DFT results

unpassivated, adsorbate-free Si(001) surface, 2×1, neutral In atom on Si's site, surface supercell of 2.36 nm² | HSE06-D3(BJ)//r²SCAN+rVV10 (remark: r2SCAN+rVV10 missed its lab check; includes a rearrangement of the surface; its electronic state is in doubt; may include the trapping of the dopant's carrier) | layer-9-to-layer-4 segregation energy, beneath-dimer-row position, negative values favour segregation: -0.71 eV